With DFT (PBEsol), we obtain for a neutral Au interstitial in L12 PtAu₃ (32-atom cell, Pt-rich) (remark: doubtful) an E_f of 4.50 eV.

With DFT (PBEsol), we obtain for a (001) film of NiGe (about 12 Å thick, with Al for the outermost Ge) a vacuum work function of 3.99 eV.

Calculations on the (001) surface of CoCu5 (space group P2/m) (12.4 Å film) with RPBE yield a magnetization M of 0.25 Bohr magnetons per atom.

With DFT (PBE), we obtain for the (110) surface of B2 PdCu (space group Pm-3m) (6.4 Å film) (remark: doubtful) an average DOS within approximately ±0.2 eV of the Fermi level of 0.825 states/eV per atom.